## SnIn2CdAsP3 (Cm, No. 8)
hybrid DFT (HSE06) results
remark: doubtful: it includes the strain energy of another functional's geometry
energy of mixing from CdIn2SnAs4 and CdIn2SnP4 in the I-42m structure: 2.821 meV/atom